DFT results

When a Zn atom (bonded to 5 O; to 4 O without the defect; 3.71 Å from the defect) at interstitial H (charge +1; as a hydroxyl; nearest metals Ga at 2.5 Å, In at 2.7 Å, Zn at 3.0 Å, In at 3.2 Å and Ga at 3.6 Å) in a-InGaZnO4 (cooling rate 270 K/ps) is calculated with HSE06 on r2SCAN geometries (remark: such values missed their lab check; a learned potential made the glass), the ⁶⁷Zn quadrupolar coupling constant C_Q is 24.0 MHz.